## RbSnInCl<sub>6</sub> (P312)
PET-OMAD-S (machine-learned potential) results
mean atomic volume: 33.2 Å³/atom

## YScCu (P4/nmm), neutral V<sub>Cu</sub>, 24-atom supercell, referenced to the pure elements
DFT-PBEsol results
ΔE<sub>f</sub>: 1.23 eV

## Nb2WMo8 (C2/m), (001) surface, 20.4 Å film
r²SCAN+rVV10 results
calculated VBM–CBM gap: 0.00 eV

## (100)-oriented TiPdNiAu surface (I-4m2), thickness t = 9.6 Å
hybrid DFT (HSE06) results
D(E) averaged from about 0.2 eV below to about 0.2 eV above E<sub>F</sub>: 0.464 states/eV per atom